Computed values

| formula | case | theory | hydrogen–aluminum separation for the 4th closest Al in the combined coordination environment of H and its unrelaxed site [Å] | H–Al bond-stretching force constant (4th closest Al atom among the neighbours of H and of its original site) [eV/Å²] | hydrogen–aluminum separation for the 5th closest Al in the combined coordination environment of H and its unrelaxed site [Å] | H–Al bond-stretching force constant (5th closest Al atom among the neighbours of H and of its original site) [eV/Å²] |
|---|---|---|---|---|---|---|
| alpha-alumina | H replacing O (HO), charge state -1, H relaxed off-center, resembling an interstitial–vacancy pair | r2SCAN | 2.60 | -0.1 | 3.46 | -0.6 |